crystal & symmetry & functional & result \\
\hline
NbTiSi2As2 & P4mm & r2SCAN & titanium 3d occupation number per atom 3.0; occupied Ti 3d band centre relative to E_F -1.98 eV; niobium 4d occupation number per atom 4.4; occupied Nb 4d band centre relative to E_F -2.84 eV; silicon 3p occupation number per atom 2.8; arsenic 4s occupation number per atom 1.6 \\
Pt4Rh2V & C2/m & r2SCAN & bulk modulus 258 GPa \\